Calculated properties

Formula  Theory  Segregation energy from the bulk [eV]  Shift of the electron barrier [eV]
interstitial P in the amorphous film of an a-Ti<sub>0.50</sub>(Si,Ge)0.50/Si<sub>0.5</sub>Ge<sub>0.5</sub> contact (site 3, 2 Ti, 2 Ge and 2 Si neighbors, sample 17)  r²SCAN (VASP, unrelaxed)  -0.18  0.034
B impurity occupying Si site 12 in the amorphous Ti<sub>0.33</sub>Si<sub>0.67</sub> contact film on Si (sample 1, neighbouring atoms: 4 Ti and 4 Si)  HSE06 + spin-orbit coupling  -0.91  0.051
P-doped a-Ti<sub>0.50</sub>Si<sub>0.50</sub>/Si contact (sample 14, dopant on Si site 1 in plane 4, with 4 Si neighbors)  HSE06 + spin-orbit coupling  -0.41  -0.545